* Ge4As2Te7 [R-3m]: HSE06 with spin-orbit coupling signed inversion gap at the HSE06 level (positive if normal, negative if inverted) 0.25 eV, HSE06 band gap including spin–orbit coupling 0.25 eV, HSE06 topological band gap 0.00 eV
* FeB2 [Pnma]: HSE06 with spin-orbit coupling signed inversion gap at the HSE06 level (positive if normal, negative if inverted) 1.39 eV, HSE06 band gap including spin–orbit coupling 1.17 eV, HSE06 topological band gap 0.00 eV
* RuTe2 [Pa-3]: HSE06 with spin-orbit coupling signed inversion gap at the HSE06 level (positive if normal, negative if inverted) 0.96 eV, HSE06 band gap including spin–orbit coupling 0.70 eV, HSE06 topological band gap 0.00 eV
* LaCO [C2/m]: HSE06 with spin-orbit coupling signed inversion gap at the HSE06 level (positive if normal, negative if inverted) 4.60 eV, HSE06 band gap including spin–orbit coupling 4.33 eV, HSE06 topological band gap 0.00 eV